DFT results

According to HSEsol, Si₂SbAs₃O₁₄ [P3] (remark: doubtful: it includes the strain energy of another functional's geometry) has a ΔH_mix relative to SiSb₂O₇ (P63/m) and SiAs₂O₇ (P63/m) of 9.350 meV/atom.